1. aqueous cleavage of the Si-O bond of Si(CH3)2-O in the ring Si(CH3)2O(SiH2O) (a cluster model of a low-k organosilicate) by acid hydrolysis with H3O⁺, 3 additional explicit water molecules, 1 M etchant, associative mechanism: LC-ωPBE-D3(BJ)/SMD//B3LYP-D4 (remark: this method missed its lab check; probably too high, as the hydronium must stay beside the bond) free energy of the pre-reaction complex with respect to the isolated reactants at 25 °C 34.9 kJ/mol, ΔG‡(TS1) vs. separated reactants (Si–O formation, 25 °C) 52.5 kJ/mol, free energy of the adduct intermediate relative to the isolated reactants at 25 °C 49.6 kJ/mol, free energy of the second transition state (Si–O bond breaking and hydrogen transfer) with respect to the isolated reactants at 25 °C 48.3 kJ/mol, ΔGPC relative to isolated reactants (T = 25 °C) -53.8 kJ/mol
2. aqueous reaction of the OH⁻ ion with Zr(OSiH3)2(OH)–OSiH3 (a molecular model of zirconium silicate) to cleave the Zr–O linkage, reactants plus 3 explicit H2O, etchant conc. 1 M, hydrolysis route: LC-ωPBE-D3(BJ)/SMD//B3LYP-D4 (remark: this method missed its lab check; includes the metal's uptake of water; the metal may hold too few waters; forms with a further bridge, which can be much lower, were left out) free energy of the pre-reaction complex with respect to the isolated reactants at 25 °C -60.9 kJ/mol, ΔGPC relative to isolated reactants (T = 25 °C) -33.7 kJ/mol
3. cleavage of the In–N bond by aqueous OH⁻ in the In(NH2)2(NH3)-NHIn(NH2)2(NH3) cluster model of InN, reactants plus 3 explicit H2O, etchant conc. 1 M, hydrolysis route: ωB97M-V/SMD//B3LYP-D4 (remark: this method missed its lab check; includes the metal's uptake of water; the metal may hold too few waters; forms with a further bridge, which can be much lower, were left out) free energy of the pre-reaction complex with respect to the isolated reactants at 25 °C -116.9 kJ/mol, ΔG(separated reactants → TS) at 25 °C for In–N rupture -72.5 kJ/mol, ΔGPC relative to isolated reactants (T = 25 °C) -101.8 kJ/mol
4. NH3-promoted hydrolytic Ge-H bond rupture in the GeH2(GeH3)-H germanium cluster in water, 3 additional explicit water molecules, 1 M etchant, direct pathway without adduct formation: ωB97M-V/C-PCM//B3LYP-D4 (remark: this method missed its lab check) free energy of the pre-reaction complex with respect to the isolated reactants at 25 °C 41.8 kJ/mol, relative Gibbs free energy of the TS for Ge–O formation, Ge–H cleavage and H transfer at 25 °C (separated reactants = 0) 159.4 kJ/mol, ΔGPC relative to isolated reactants (T = 25 °C) 35.2 kJ/mol
5. the aqueous cleavage of the Si-O bond of Si(CH3)2-O in the ring Si(CH3)2O(SiH2O)2 (a cluster model of a low-k organosilicate) by H3PO4, 3 further explicit waters, etchant at 1 mol/L, direct path with no adduct: r2SCAN-D4/SMD//B3LYP-D4 (remark: this method missed its lab check) free energy of the pre-reaction complex with respect to the isolated reactants at 25 °C 27.4 kJ/mol, Gibbs energy at 25 °C of the activated complex (forming Si···O, breaking Si···O, transfer of 3 H) minus that of the isolated reactants 93.2 kJ/mol, ΔGPC relative to isolated reactants (T = 25 °C) -0.3 kJ/mol
6. cleavage of the Ge–O bond by aqueous HF2⁻ in the Ge(SiH3)3-OH cluster model of SiGe, 3 additional explicit water molecules, 1 M etchant, associative mechanism: r2SCAN-D4/SMD//B3LYP-D4 (remark: this method missed its lab check) free energy of the pre-reaction complex with respect to the isolated reactants at 25 °C 14.7 kJ/mol, free energy of TS1 with respect to the isolated reactants at 25 °C (Ge–F formation with 2 H transfers) 40.9 kJ/mol, free energy of the adduct intermediate relative to the isolated reactants at 25 °C 21.8 kJ/mol, ΔGPC relative to isolated reactants (T = 25 °C) -0.2 kJ/mol
7. aqueous cleavage of the Si-Si bond of SiF-Si at a corner of a ten-atom cage cut from silicon and capped with H, as on a (111) face (a cluster model of silicon) by acid hydrolysis with H3O⁺, 3 additional explicit water molecules, 1 M etchant, associative mechanism: LC-ωPBE-D3(BJ)/SMD//B3LYP-D4 (remark: this method missed its lab check; a structure keeps a stray imaginary mode; probably too high, as the hydronium must stay beside the bond) free energy of the pre-reaction complex with respect to the isolated reactants at 25 °C 36.0 kJ/mol
8. cleavage of the Si–Ge bond by aqueous HF2⁻ in the Si(OH)3-Ge(GeH3)3 cluster model of SiGe, 3 additional explicit water molecules, 1 M etchant, associative mechanism: r2SCAN-D4/SMD//B3LYP-D4 (remark: this method missed its lab check) free energy of the pre-reaction complex with respect to the isolated reactants at 25 °C -6.1 kJ/mol, ΔG‡(TS1) vs. separated reactants (Si–F formation, 25 °C) 49.1 kJ/mol, relative Gibbs energy of intermediate 1 (adduct, 25 °C, separated reactants = 0) 21.7 kJ/mol, ΔG_TS2 relative to the free reactants (Si-Ge breaking, T = 25 °C) 17.9 kJ/mol, free energy of intermediate 2, with the bond cleaved and a new group on the centre, relative to the isolated reactants at 25 °C -21.8 kJ/mol, Gibbs energy ΔG of transition state 3 (involving 3 hydrogen transfers) at 25 °C referenced to the reactants at infinite separation -4.3 kJ/mol